Simulation summary

When a slab model of the orthorhombic Pca21 ZrO2 (011) surface (free-standing, 8 cation layers) (polar axis c, in-plane lattice relaxed, with areas as cut, with 1 × (OH⁻ added on the positive face and H⁺ added on the negative face) per 38 Å² cell) is calculated with r²SCAN+rVV10 (remark: not checked against measurements), the d_7,8 (cation layers numbered from the P+ surface) is 1.638 angstrom.

We ran r²SCAN+rVV10 on a free-standing (011) film of 8 cation layers cut from polar orthorhombic (Pca21) HfO2 (polar axis c, with 3 HCl taken up on each face per 37 Å² cell) (remark: not checked against measurements; it may have no barrier to the lower form; only metastable) and found that its d_7,8 (cation layers numbered from the P+ surface) is 1.784 angstrom.

We ran r²SCAN+rVV10 on a slab model of the orthorhombic Pca21 Hf0.5Zr0.5O2 (011) surface (free-standing, 8 cation layers) (polar c axis, layer-by-layer Hf/Zr ordering, 5 adsorbed H2O per face per 37 Å² surface unit cell) (remark: not checked against measurements) and found that its d_7,8 (cation layers numbered from the P+ surface) is 1.783 angstrom.